Task: estimate the DFT (r2SCAN) result for Hf3Mn2Au (space group P4/mmm, no. 123).
Answer: Mn-site μ_spin magnitude (incl. SOC) 3.15 Bohr magnetons

Task: estimate the DFT (r2SCAN) result for Mn2RhAu (space group Pmmm).
Answer: Mn-site μ_spin magnitude (incl. SOC) 4.00 Bohr magnetons

Task: estimate the DFT (r2SCAN) result for Ni4PdPt3 (space group P4mm, no. 99).
Answer: Pd-site μ_spin magnitude (incl. SOC) 0.26 Bohr magnetons, Pt-site μ_spin magnitude (incl. SOC) 0.35 Bohr magnetons and net spin moment with SOC 4.73 μB per formula unit

Task: estimate the r²SCAN+U result for YAcNpO6 (space group P-31c, no. 163).
Answer: Np-site μ_spin magnitude (incl. SOC) 0.97 Bohr magnetons and net spin moment with SOC 0.94 μB per formula unit

Task: estimate the r²SCAN+rVV10 result for GdPo (space group P-6m2, no. 187).
Answer: Gd-site μ_spin magnitude (incl. SOC) 7.40 Bohr magnetons and net spin moment with SOC 7.93 μB per formula unit

Q: What does r²SCAN+U+rVV10 give for VI2 (space group R-3m, no. 166)?
A: The V-site μ_spin magnitude (incl. SOC) is 2.70 Bohr magnetons.

Task: estimate the DFT (r2SCAN) result for FrHgF4 (space group C2/c).
Answer: Hg-site μ_spin magnitude (incl. SOC) 0.33 Bohr magnetons and F-site μ_spin magnitude (incl. SOC) 0.16 Bohr magnetons

Q: What does r²SCAN+U give for Cd2MnPuO6 (space group R-3)?
A: The Mn-site μ_spin magnitude (incl. SOC) is 2.77 Bohr magnetons, the Pu-site μ_spin magnitude (incl. SOC) is 3.33 Bohr magnetons and the net spin moment with SOC is 6.84 μB per formula unit.

Q: What does DFT (r2SCAN) give for TiFeCo2Ir2Ga2 (space group P-4m2, no. 115)?
A: The Ti-site μ_spin magnitude (incl. SOC) is 0.18 Bohr magnetons, the Fe-site μ_spin magnitude (incl. SOC) is 3.16 Bohr magnetons, the Co-site μ_spin magnitude (incl. SOC) is 1.54 Bohr magnetons, the Ir-site μ_spin magnitude (incl. SOC) is 0.21 Bohr magnetons and the net spin moment with SOC is 6.00 μB per formula unit.

Q: What does DFT (r2SCAN) give for LaCrPoO6 (space group P-31c, no. 163)?
A: The Cr-site μ_spin magnitude (incl. SOC) is 2.15 Bohr magnetons.

Task: estimate the r²SCAN+rVV10 result for Ba2CdUS5 (space group Cmc21, no. 36).
Answer: U-site μ_spin magnitude (incl. SOC) 1.75 Bohr magnetons and net spin moment with SOC 1.87 μB per formula unit

Task: estimate the r²SCAN+rVV10 result for (NH4)2ReF6 (space group P-3m1, no. 164).
Answer: Re-site μ_spin magnitude (incl. SOC) 1.44 Bohr magnetons

Task: estimate the DFT (r2SCAN) result for Co3Rh2Pt2 (space group C2/m, no. 12).
Answer: Co-site μ_spin magnitude (incl. SOC) 2.17 Bohr magnetons, Rh-site μ_spin magnitude (incl. SOC) 0.73 Bohr magnetons, Pt-site μ_spin magnitude (incl. SOC) 0.38 Bohr magnetons and net spin moment with SOC 8.29 μB per formula unit

Q: What does r²SCAN+rVV10 give for CrTeSe4 (space group C2/m, no. 12)?
A: The Cr-site μ_spin magnitude (incl. SOC) is 2.75 Bohr magnetons and the Se-site μ_spin magnitude (incl. SOC) is 0.14 Bohr magnetons.

Q: What does DFT (r2SCAN) give for PaCo5P2 (space group Immm, no. 71)?
A: The Pa-site μ_spin magnitude (incl. SOC) is 0.18 Bohr magnetons, the Co-site μ_spin magnitude (incl. SOC) is 0.28 Bohr magnetons and the net spin moment with SOC is 0.91 μB per formula unit.

Task: estimate the DFT (r2SCAN) result for Eu3WO6(BO3) (space group P63, no. 173).
Answer: Eu-site μ_spin magnitude (incl. SOC) 5.93 Bohr magnetons and net spin moment with SOC 17.92 μB per formula unit